Calculations on the gas-phase reaction e + (CuBr)2 → CuBr⁺ + CuBr + 2e (dissociative ionisation) with r2SCAN-D4//ωB97X-D3(BJ) (remark: not checked against measurements) yield a thermochemical onset at 0 K of 11.87 eV.

Calculations on an O atom (bonded to 1 In, 1 Ga and 1 Zn; to 1 In and 2 Ga without the defect; 1.50 Å from the defect) at interstitial H (charge -1; as a hydroxyl; nearest metals Ga at 2.2 Å, Ga at 2.5 Å, Ga at 2.7 Å, Zn at 2.8 Å and In at 3.0 Å) in InGaZnO4 in the amorphous phase with LAK on r2SCAN geometries (remark: such values missed their lab check; a learned potential made the glass; metals trap two of the electrons, and in HSE06 such forms are almost never as stable as charge +1; includes a lasting rearrangement of the glass) yield a C_Q (e²qQ/h) of ¹⁷O of 3.43 MHz.

Calculations on the aqueous cleavage of the Ge-O bond of Ge(OH)3-OGeH3 (a cluster model of GeO2) by HF (3 further explicit waters, etchant at 1 mol/L, associative path) with PBE0-D3(BJ)/SMD//B3LYP-D4 (remark: this method missed its lab check; the change with temperature is unreliable) yield a common logarithm of the transition-state theory (TST) rate per bond per second in 1 molar etchant at 80 °C of 4.5.

Calculations on gaseous CHFClI⁺ (doublet, cation of: chlorofluoroiodomethane) with ωB97X-D3(BJ) yield a Cl–C–I valence angle of 94 °, a F–C–H valence angle of 114 °, a F–C–I valence angle of 112 ° and a H–C–I valence angle of 109 °.

Calculations on the aqueous cleavage of the B-O bond of [B(OH)3-OSiH3]⁻ (a cluster model of borosilicate glass) by H3PO4 (explicit solvation by 3 extra waters, 1 molar etchant, dissociative channel) with ωB97M-V/SMD//B3LYP-D4 (remark: this method missed its lab check) yield an electronic energy of the pre-reaction complex with respect to the separated reactants of -84.4 kJ mol⁻¹, an electronic energy of the first transition state relative to the separated reactants (B-O breaks) of -64.1 kJ/mol, an electronic energy of the intermediate relative to the separated reactants (with the bond broken and nothing in its place) of -98.9 kJ/mol, an electronic energy at the second saddle point (forming B···O bond) with the separated reactants taken as zero of -64.8 kJ mol⁻¹ and an electronic energy of the post-reaction complex with respect to the separated reactants of -76.4 kJ mol⁻¹.

With r2SCAN+rVV10, we obtain for the reaction C6H13S* → C6H12 + S* + H* at a full inhibitor layer of hexanethiol (bound by HexSH + OH* → C6H13S* + H2O; 4.2 per nm²) on amorphous HfO2 with 6.7 OH/nm² (1.19 nm² supercell) (remark: one patch of a glass that a learned potential made) a Bader charge of the reacting O atom at the transition state of -1.33 e, a Bader charge of the reacting S atom at the transition state of -0.98 e and a Bader charge of the reacting H atom at the transition state of 0.47 e.

With r2SCAN+rVV10, we obtain for H-covered AlN(10-10) at a coverage of 2.2 H atoms/nm², starting from the clean surface (0.93 nm² surface cell) a Q_Bader (mean, before modification) of surface N that ends up bonded to 1 added H of -2.42 e, a mean net atomic charge (Bader) after modification, surface N with 1 added H neighbors of -2.04 e, a mean d(N–Al) of intact back bonds, pre-modification, surface N receiving 1 added H of 1.804 Å and a final mean length of surviving N–Al back bonds at surface N coordinated by 1 added H of 1.897 Å.

Calculations on the aqueous half-reaction [MoO(OH)3(H2O)] + H2O + H⁺ + e⁻ ⇌ [Mo(OH)4(H2O)2] with ωB97M-V/C-PCM//B3LYP-D4 with no outer waters (remark: the same calculation in ωB97M-V/SMD missed its lab check) yield an E° vs SHE of -0.39 V.

Calculations on a Si dangling bond (backed by two N and one O) near the interface of Si4O5N2 on Si(001) (1.9 Å into the amorphous Si4O5N2 from interface 1, total charge 0, reaction: Si-H + H2O → Si-OH + H2) with r2SCAN+rVV10 (remark: one path at one site in one model; not checked against measurements) yield an initial state (IS) energy with the noninteracting neutral passivated defect and H2O gas molecule as the reference of -0.57 eV, an energy of the activated complex (ref. charge-neutral passivated site alone and free H2O) of 1.24 eV and a ΔE of the final state (reference: passivated site alone at q = 0 and free H2O) of -1.17 eV.

With r2SCAN, we obtain for the Si vacancy in the terminating Si layer of C54-structured TiSi2(111) (ideal cut, with a the shortest axis and c the longest) (remark: not checked against measurements; another, rearranged cut of this plane is lower; the path runs obliquely to this direction) a Vineyard hopping prefactor ν across [-110] of 14 THz and a ν_imag at the saddle point (magnitude), across [-110] of 2.1 THz.

With ωB97X-D3(BJ), we obtain for gaseous Ni(C2Me2)(CO)3⁺ (doublet, cation of: (2-butyne)tricarbonylnickel) a shortest distance from the central nickel atom to a ligand carbon atom of 1.966 Å, a longest Ni–C distance from the central atom to a ligand of 2.100 Å, a smallest carbon–nickel–carbon angle of 99 °, a ∠(C–Ni–C)_max of 111 °, a smallest C-Ni-C2Me2 angle of 110 degrees and a largest C-Ni-C2Me2 angle of 117 degrees.

Calculations on a short-circuited ZrN(111)/GaN(0001)/ZrN(111) capacitor with a wurtzite film and Zr-terminated electrodes (single-domain slab with 8 cation planes, ZrN in the NaCl structure strained to fit it, atomically abrupt interfaces) with HSE06 band edges on the r2SCAN+rVV10 line-up (remark: this method missed its lab check; carriers spilled into the film in r2SCAN+rVV10, so barriers and fields reflect a pinned band edge, not the interface; in GaN, electron barriers came out too high and hole barriers too low) yield an electron Schottky barrier height with polarization pointing away from the interface of -0.63 eV, an electron injection barrier at the electrode to which the polarization points of 1.22 eV, a hole barrier height for polarization directed away from the interface of 3.84 eV and a p-type Schottky barrier with polarisation pointing towards the interface of 1.99 eV.

Calculations on the reaction HfCpCl3 → C5H4Cl3Hf* + H* (by C-H scission; HfCpCl3 = trichloro(cyclopentadienyl)hafnium) at a full inhibitor layer of butanethiol (bound by BuSH → C4H9S* + ½ H2; 5.7 per nm²) on bare (0001) face of ruthenium (supercell area 1.57 nm², p_gas = 10 Pa) with transition-state theory on optB88-vdW//r2SCAN+rVV10 (remark: not checked against measurements; from a constrained structure, not a true saddle; the inhibitors move aside, over an unknown barrier; with estimated vibrations) yield a log10(k/s⁻¹) from the adsorbed state at 250 °C of -42.4.

Calculations on gaseous WO (name: tungsten monoxide) with PBE0-D3(BJ)//ωB97X-D3(BJ) (remark: the singlet is spin-contaminated, so the true gap is probably about twice this; a ground state's spin is unsure) yield a S–T gap E_singlet − E_triplet (without ZPVE) of 0.30 eV.

With HISS, we obtain for H_i close to the Si(001)–Si3N4 boundary (d = 7.2 Å into Si from interface 1, 2-fold Si coordination for q = +1, 1-fold for q = -1) (remark: one site in one model; shallow levels aren't counted) an equilibrium trap charge state with EF at Ev of Si of 1 e and a stable charge q with the Fermi energy at the bottom of the Si conduction band of -1 e.

Calculations on an O atom (bonded to 3 Ga; 2.51 Å from the defect) at an O vacancy holding one H (charge +1; as H on metal; the missing O was bonded to 3 Ga; nearest metals Ga at 1.7 Å, Ga at 2.0 Å, Ga at 2.0 Å, Ga at 2.9 Å and Ga at 3.1 Å) in Ga2O3 in the amorphous phase with HSE06 on r2SCAN geometries (remark: such values missed their lab check; a learned potential made the glass) yield a C_Q (e²qQ/h) of ¹⁷O of 6.98 MHz.

With rev-vdW-DF2//r2SCAN+rVV10, we obtain for the etch step *PtCl3 + *Cl → PtCl4(g) (the Pt is an adatom, and takes Cl from the terrace) on Pt(111) whose terrace holds 0.9 Cl atoms per nm² (1.07 nm² surface cell) (remark: not checked against measurements; its electronic state is in doubt) a reaction energy with the products still adsorbed of 0.03 eV and a reaction energy to the most stable adsorbed product state found of -0.04 eV.

With PBE0-D3(BJ)//ωB97X-D3(BJ), we obtain for the gas-phase DEA reaction AsOI + e⁻ → AsI⁻ + O (remark: not checked against measurements) a thermochemical onset at 0 K of 3.36 eV.

Calculations on the isolated neutral Co–Pt diatomic system (spin treatment: unrestricted, state: lowest found) with scalar-relativistic r2SCAN (remark: spin-contaminated, so the true ground state's may differ) yield a number of spin-up minus spin-down electrons with the atoms 0.6 Å apart of 1.

With scalar-relativistic ωB97M-V, we obtain for the isolated neutral Co–Kr diatomic system (zero of energy at infinitely separated atoms, lowest electronic state obtained) (remark: not checked against measurements) an E_int at R = 2 Å of 1.898 eV, an E_int at R = 2.2 Å of 1.085 eV, an E_int at R = 2.4 Å of 0.710 eV, an E_int at R = 2.6 Å of 0.547 eV and an E_int at R = 2.8 Å of 0.351 eV.

Calculations on an O vacancy holding one H in amorphous In-Ga oxide (In:Ga = 3:1) (average over 5 sites with 4 In around the site) with HSE06 (remark: a learned potential made the glass; not checked against measurements; in r2SCAN it would probably ionise first at some sites) yield a min. single-hop energy barrier for hydroxyl formation from H bound to metal, charge state +1 of 1.26 eV.

Calculations on the reaction Si-O + H2O → Si-OH + H-O of one molecule with one Si-O bond in porous organosilicate glass (SiCOH) with two methyl groups to three Si (modelled as Si27C18O45H54) (at one 1.62 Å bond picked as typical, with the attacked Si bonded to 3 O and 1 C, and the leaving O to 2 Si at an angle of 141° to the bond) with transition-state theory on r2SCAN+rVV10 (remark: not checked against measurements; the glass is a bond-switching model; no tunnelling or back reaction) yield a log10 of the frequency factor in s⁻¹ at 25 °C, zero-point term included of 13.2, a log10 rate coefficient (s⁻¹, molecule already at the bond, 400 °C) of -0.5, a log10 per-bond rate (s⁻¹, equilibrated with 1 bar of gas, 400 °C) of -4.9, a log10 of the frequency factor in s⁻¹ at 400 °C, zero-point term included of 12.2, a log10 rate coefficient (s⁻¹, molecule already at the bond, 900 °C) of 4.6 and a log10 per-bond rate (s⁻¹, equilibrated with 1 bar of gas, 900 °C) of -0.6.

Calculations on V_O containing one H in amorphous In_5Ga_1Zn_6O_x (averaged over sites, Fermi level at EC, chemical potentials from ½O2 and ½H2) with HISS (remark: a learned potential made the glass; not checked against measurements) yield a formation energy of the defect in the +1 charge state of 3.22 eV.

Calculations on the gas-phase reaction TaH(OEt)4 → Ta(OEt)3 + EtOH with PBE0-D3(BJ) (remark: not checked against measurements) yield a heat of reaction at 298 K (ΔH, negative if exothermic) of 252.3 kJ mol⁻¹ and an entropy change of the reaction at 298 K and 1 bar of 205 J/(mol K).